First-principles data

formula  space group  case  functional  remark  result
NbNi3 (0001)  No. 194  8.5 Å film  GGA-PBEsol  -  density of states within about 0.2 eV of the Fermi level 0.695 states/eV per atom
La2CoAg  No. 11  -  r²SCAN  -  density of states within about 0.2 eV of the Fermi level 0.684 states/eV per atom
Ca5Ag  No. 123  -  HSE  -  density of states within about 0.2 eV of the Fermi level 0.864 states/eV per atom
Nb8In  I4/mmm  -  rMS-RPBEl  -  density of states within about 0.2 eV of the Fermi level 1.030 states/eV per atom
LaPtAuAl5  Imm2  (010) surface, 10.9 Å film  r²SCAN  doubtful  density of states within about 0.2 eV of the Fermi level 0.395 states/eV per atom
MnP-type WP  No. 62  -  LDA  -  density of states within about 0.2 eV of the Fermi level 0.402 states/eV per atom
Ba4PtP  -  (001) film, about 10 Å thick (on the ordered crystal's own axes), with Pd for the outermost Pt  GGA-PBEsol  -  density of states within about 0.2 eV of the Fermi level 0.945 states/eV per atom
Ni2AlP (010)  No. 14  5.4 Å film  r²SCAN  doubtful  density of states within about 0.2 eV of the Fermi level 0.433 states/eV per atom
Ti3PdAl2 (100)  No. 65  7.6 Å film  HSE  -  density of states within about 0.2 eV of the Fermi level 0.753 states/eV per atom
CoNiCu3Al5  No. 99  -  r²SCAN+rVV10  -  density of states within about 0.2 eV of the Fermi level 0.184 states/eV per atom; spin polarisation near the Fermi level 13.25 %; largest spin moment on one atom 0.860 μB
eta-AuSn4  Ccce  (001) surface, 6.5 Å film  r²SCAN  doubtful  density of states within about 0.2 eV of the Fermi level 0.545 states/eV per atom
ScCuGe  P-62m  (10-10) surface, 16.7 Å film  HSE  -  density of states within about 0.2 eV of the Fermi level 0.111 states/eV per atom
GdAl2Si2 (11-20)  No. 164  4.2 Å film  EV93  -  density of states within about 0.2 eV of the Fermi level 0.423 states/eV per atom; spin polarisation near the Fermi level -6.46 %; largest spin moment on one atom 6.783 μB
SnSi4C (100)  No. 44  7.1 Å film  LDA  -  density of states within about 0.2 eV of the Fermi level 0.301 states/eV per atom
PdNi5 (11-20)  No. 187  5.1 Å film  HSE  -  density of states within about 0.2 eV of the Fermi level 0.259 states/eV per atom; spin polarisation near the Fermi level -5.51 %; largest spin moment on one atom 1.193 μB
In4SbTe3  I4/mmm  -  r²SCAN+SOC  -  density of states within about 0.2 eV of the Fermi level 0.341 states/eV per atom